First-principles data

## methylated amorphous SiO2 (a model of SiOCH), with 2.8 Si-CH3 and 1.4 OH per nm², butyl(dimethylamino)dimethylsilane adsorbed, 1.45 nm² cell
r2SCAN+rVV10 results
remark: not checked against measurements; one patch of a glass that a learned potential made; the slab may have a lower form
ΔE_ads for the molecularly adsorbed state (negative = stable): -1.05 eV

## amorphous InGaZnO4 of low density (4.75 g/cm³), O atom (bonded to 2 In and 1 Ga at 1.81 to 2.21 Å), defect-free, quenched sample 1
LAK on r2SCAN geometries results
remark: such values missed their lab check; a learned potential made the glass; the sign means little, as η is near 1
C_Q(¹⁷O): -5.24 MHz

## bare Ru(0001), C atom (in C6H14NSi; bonded to H, N and 2 C; one of 2 alike) of reacted SiH3(NiPr2) (split into C6H14NSi (on Ru) and 3 × H (on Ru)), coverage 0.99 per nm²
PBEsol ΔSCF on r2SCAN+rVV10 geometries results
remark: its lab check passed, but had no case like this; other products may be lower; the hole is probably overscreened in this small cell; a charge-transfer final state, so the main line may lie higher
binding energy of the C 1s photoemission line (zero at the Fermi level, calibrated using one measured line): 285.83 eV

## TiN(111), with a full layer of O in the places of the next N, and H on one O in three, reaction O-H* + MoO2Cl2 → O-MoO2Cl* + HCl (first ligand exchange), 0.93 nm² cell
rev-vdW-DF2//r2SCAN+rVV10 results
remark: not checked against measurements; the path was followed in a higher electronic state
energy of adsorption before reaction, with negative values for bound states: -0.96 eV